{"compound": "ordered Ge0.875Si0.125", "space_group": "P3m1, no. 156", "method": "DFT (PBE)", "volume [Å³/atom]": 23}
{"compound": "RhAl4", "space_group": "I4/m", "method": "revPBE", "density of states within about 0.2 eV of the Fermi level [states/eV per atom]": 0.359}
{"compound": "Fe2Co3Ag3", "space_group": "P4mm", "system": "-0.75% uniaxial strain along [001]", "method": "r²SCAN+rVV10", "remark": "doubtful", "spin polarisation near the Fermi level [%]": -66.74}
{"compound": "ordered In0.5Ga0.5N", "space_group": "P-4m2, no. 115", "method": "DFT (PBE)", "remark": "without LO-TO splitting", "highest zone-center phonon frequency [cm-1]": 590}
{"compound": "Ag8S", "space_group": "F-43m, no. 216", "method": "DFT (r2SCAN)", "formation energy [eV/atom]": 0.2}
{"compound": "Ru2Ta4N3", "space_group": "C2/m, no. 12", "system": "under biaxial strain of -0.75% in the (001) plane", "method": "MACE-MPA-0 (machine-learned potential)", "energy relative to the unstrained cell [meV/atom]": 1.498, "mean in-plane stress, positive in tension [GPa]": -2.531}
{"compound": "ZnO", "space_group": "P63mc", "method": "PBE+D4", "hole mass (harmonic mean over directions) [m_e]": 0.371, "experiment": "ZnO (wurtzite, P63mc): hole mass 0.6 m_e (298 K)"}
{"compound": "Hf2Ag", "space_group": "I4/mmm", "method": "CHGNet 0.3.0 (machine-learned potential)", "remark": "doubtful: it relaxed to a cell whose proportions differ from the given one's by over 8%; without LO-TO splitting", "highest zone-center phonon frequency [cm-1]": 126}